DFT results

PBEsol+D3(BJ) predicts that the (001) surface of InAs (P42/mnm) (10.8 Å film) has an EA of 4.52 eV. When InAs (zincblende, F-43m) is measured, the electron affinity is 4.92 eV (298 K).
r2SCAN meta-GGA predicts that the (11-20) facet of K1 Lu1 O2 (R-3m, no. 166) (6.7 Å slab) has an EA of 1.14 eV.
GGA-PBEsol gives a (11-20) film of Cs2 I3 K1 (~10 Å thick ({110} of the parent cubic lattice), outermost Cs replaced by Na) an EA of 2.47 eV.
r2SCAN meta-GGA gives a sheet of Al1 B2 N3 (P63/mcm, no. 193) (2-layer-thick film) an EA of 1.54 eV.